Computed values

- HfTi4BN4 [I4/m]: r2SCAN ΔEf -1.7 eV atom⁻¹
- CaMnB2O5 [#14]: r2SCAN+U ΔEf -2.8 eV atom⁻¹
- Pt3Sn2OsTe6 [#164]: r2SCAN+rVV10 ΔEf -0.3 eV atom⁻¹
- InAsSe [#12]: r2SCAN+rVV10 ΔEf -0.4 eV atom⁻¹
- Y12Ni6Cd [Im-3]: r2SCAN ΔEf -0.3 eV atom⁻¹
- Sb2OSe2 [C2/m]: r2SCAN+D4 ΔEf -0.7 eV atom⁻¹
- MnNiP2 [Pmc21], no spin: r2SCAN ΔEf -0.4 eV atom⁻¹
- V5Sn [#65]: PBEsol ΔEf 0.0 eV atom⁻¹
- HoCo2Si2 [#139]: r2SCAN ΔEf -0.8 eV atom⁻¹
- PdTl [P63/mmc]: r2SCAN ΔEf -0.2 eV atom⁻¹
- monoclinic TaTe2 [#12]: r2SCAN+rVV10 ΔEf -0.4 eV atom⁻¹
- CaLa17Sc6O36 [#1]: HSE06 ΔEf -3.5 eV atom⁻¹